Computed values

## YScV$_{2}$O$_{6}$ [P-3m1]
PBE results
volumetric mass density: 4.591 g cm⁻³
average nearest-neighbor distance: 2.023 Å
lattice constant a: 3.363 Å
unit-cell edge length c: 12.25 Å
average V-site bond length (5 nearest neighbors): 1.970 Å

## SnGeSi2O8 [Imm2], +1% biaxial strain in the (010) plane
BLYP results
harmonic mean of the directional hole effective masses: 1.421 m₀

## Sn$_{2}$SSe [Amm2]
rev-vdW-DF2 results
lattice constant a: 4.194 Å
lattice parameter b: 4.186 Å
unit-cell edge length c: 11.61 Å
volumetric mass density: 5.676 g cm⁻³
average nearest-neighbor distance: 2.670 Å
minimum distance from Sn to its nearest neighbors: 2.601 Å

## In$_{6}$PAs$_{2}$Sb$_{3}$ [Cm], (100)-plane biaxial strain: +1%, cell clamped out of plane
optB88-vdW results
mean density of states in a window of roughly ±0.4 eV centred on E$_{F}$: 0.443 states/eV per atom